Calculated properties

With r2SCAN+rVV10, we obtain for a neutral tantalum vacancy defect in ScTaO4 (C2/c) (vs. pure elements, 24 atoms/cell) (remark: doubtful: it includes the strain energy of another functional's geometry) a defect formation energy of 17.8 eV.

Calculations on a neutral carbon vacancy defect (next to 6 Hf) in Hf2Zr2C3N (R3m) (vs. pure elements, 32 atoms/cell) with LAK (remark: doubtful: it includes the strain energy of another functional's geometry) yield a defect formation energy of 2.3 eV.

Calculations on a neutral boron vacancy defect (next to 5 B and 1 C) in rhombohedral B4C (in the carbon-rich limit, using a cell of 60 atoms) with SevenNet-l3i5 (machine-learned potential) yield a defect formation energy of 2.9 eV.

Calculations on a neutral Zr vacancy in HfZr2Se6 (P-3m1) (36-atom cell, from the pure elements) with SevenNet-0+D3(BJ) (machine-learned potential) yield a defect formation energy of 6.3 eV.

With PET-OMat-S (machine-learned potential), we obtain for a neutral Se vacancy in NaGaSe2 (I4/mcm) (32-atom cell, from the pure elements) a defect formation energy of 2.4 eV.

Calculations on a neutral silicon-on-cobalt antisite defect in B20 CoSi (P213) (in the silicon-rich limit, using a cell of 32 atoms) with DFT (r2SCAN) yield a defect formation energy of 2.7 eV.

Calculations on neutral interstitial nitrogen in spinel CuCr2Se4 (vs. pure elements, 28 atoms/cell) with DFT (r2SCAN) (remark: doubtful: it includes the strain energy of another functional's geometry) yield a defect formation energy of 3.3 eV.

Calculations on a neutral zinc vacancy defect in K4ZnP2 (R-3m) (vs. pure elements, 28 atoms/cell) with DFT (PBE) yield a defect formation energy of 2.8 eV.

With PET-OMAD-S (machine-learned potential), we obtain for a neutral Hg vacancy in HgZnTe2 (P3m1) (36-atom cell, from the pure elements) a defect formation energy of 1.2 eV.

With PW91, we obtain for a neutral fluorine vacancy defect (3-fold site) in CaF2 (Pnma) (in the fluorine-rich limit, using a cell of 24 atoms) (remark: doubtful: it includes the strain energy of another functional's geometry) a defect formation energy of 6.9 eV.

With DFT (LDA), we obtain for a neutral copper-on-titanium antisite defect in TiCuAl (P3m1) (vs. pure elements, 27 atoms/cell) (remark: doubtful: it includes the strain energy of another functional's geometry) a defect formation energy of 0.4 eV.

Calculations on a neutral lithium vacancy defect in LiHg3 (P63/mmc) (in-plane strain: +1.2% biaxial, plane: (0001), cell size: 24 atoms, μ_Hg at the Hg-rich limit) with PET-MAD-S 1.6 (machine-learned potential) yield a defect formation energy of 0.2 eV.

Calculations on a neutral native aluminum interstitial in Al2GaP3 (P3m1) (vs. pure elements, 24 atoms/cell) with rSCAN (remark: doubtful: it includes the strain energy of another functional's geometry) yield a defect formation energy of 3.9 eV.

Calculations on a neutral gallium vacancy defect (site 3 of 4) in ordered In0.2Ga0.8P0.8Sb0.2 (Cm) (vs. pure elements, 30 atoms/cell) with DFT (LDA) (remark: doubtful: it includes the strain energy of another functional's geometry) yield a defect formation energy of 4.2 eV.

Calculations on neutral interstitial hydrogen in ordered Ba0.5Ca0.5Ga2O4 (Imm2) (vs. pure elements, 28 atoms/cell) with DFT (LDA) (remark: doubtful: it includes the strain energy of another functional's geometry) yield a defect formation energy of 1.0 eV.

With MACE-MPA-0 (machine-learned potential), we obtain for a neutral aluminum vacancy defect in Co2FeAl (Fm-3m) (vs. pure elements, 32 atoms/cell) a defect formation energy of 3.2 eV.

With DFT (LDA), we obtain for a neutral bismuth-on-antimony antisite defect (site 2 of 3) in BiSb3Se2Te4 (P1) (vs. pure elements, 30 atoms/cell) a defect formation energy of -0.2 eV.

Calculations on a neutral magnesium vacancy defect (site 2 of 2) in ordered Mg0.6Zn0.4O (R-3m) (vs. pure elements, 40 atoms/cell) with MACE-MPA-0 (machine-learned potential) yield a defect formation energy of 5.8 eV.

Calculations on a neutral hafnium vacancy defect (next to 1 S and 5 Se) in a sheet of HfSSe (vs. pure elements, 27 atoms/cell) with DFT (r2SCAN) (remark: doubtful: it includes the strain energy of another functional's geometry) yield a defect formation energy of 6.8 eV.

Calculations on a neutral monovacancy in Pd (vs. pure elements, 27 atoms/cell) with DFT (PBE) yield a defect formation energy of 1.3 eV. Experiment gives Pd (fcc, Fm-3m) a vacancy formation energy of 1.85 eV.

Calculations on a neutral titanium-on-antimony antisite defect in half-Heusler TiCoSb (vs. pure elements, 24 atoms/cell) with DFT (PBEsol) yield a defect formation energy of 2.8 eV.

Calculations on neutral interstitial lithium in CGeSi14 (P-4m2) (vs. pure elements, 32 atoms/cell) with DFT (PBEsol) yield a defect formation energy of 0.0 eV.

Calculations on a neutral fluorine vacancy defect (site 1 of 3) in ordered Mg0.25Zn0.75F2 (Immm) (vs. pure elements, 36 atoms/cell) with SevenNet-0 (machine-learned potential) yield a defect formation energy of 4.4 eV.

With AM05, we obtain for a neutral sulfur vacancy defect (next to 1 Cd and 3 Mg) in ordered Mg0.25Cd0.5Zn0.25S (P3m1) (vs. pure elements, 32 atoms/cell) (remark: doubtful: it includes the strain energy of another functional's geometry) a defect formation energy of 3.3 eV.

Calculations on a neutral tungsten vacancy defect (site 1 of 7) in TaW7N8 (Pm) (vs. pure elements, 32 atoms/cell) with r2SCAN+D3(BJ)-ATM+SOC (remark: doubtful: it includes the strain energy of another functional's geometry) yield a defect formation energy of -2.5 eV.

With DFT (PBE), we obtain for a neutral oxygen vacancy defect (next to 1 Ir and 2 Mo) in Mo2RuIrO8 (Cmmm) (vs. pure elements, 24 atoms/cell) a defect formation energy of 4.1 eV.

Calculations on a neutral barium vacancy defect (site 2 of 2) in Ba2SrTi3O9 (P4mm) (vs. pure elements, 30 atoms/cell) with DFT (PBEsol) yield a defect formation energy of 8.8 eV.

With PET-MAD-S 1.6 (machine-learned potential), we obtain for a neutral copper vacancy defect (site 3 of 3) in AuCuSn2 (R3) (vs. pure elements, 24 atoms/cell) a defect formation energy of 0.4 eV.

With DFT (PBE), we obtain for a neutral H interstitial in HfZr2TiO8 (Pm) (24-atom cell, from the pure elements) a defect formation energy of 2.6 eV.

With PET-OMat-S (machine-learned potential), we obtain for a neutral Li interstitial in Sn3Si5 (P-43m) (32-atom cell, Sn-rich) a defect formation energy of -0.2 eV.

Calculations on a neutral Ga vacancy (site 3 of 3) in AlGa3O6 (Cm) (30-atom cell, from the pure elements) with SevenNet-0 (machine-learned potential) yield a defect formation energy of 9.1 eV.

Calculations on a neutral Si vacancy (next to 1 Mo, 2 Nb, 9 Si and 2 Ti) in TiNb2MoSi8 (C222) (24-atom cell, from the pure elements) with AM05 (remark: doubtful: it includes the strain energy of another functional's geometry) yield a defect formation energy of 2.3 eV.